Computed values

| Compound | Space group | System | Theory | Electron affinity [eV] |
|---|---|---|---|---|
| In2GaAlSe6(110) surface | C2/c | 8.7-Å-thick slab | r²SCAN | 4.4 |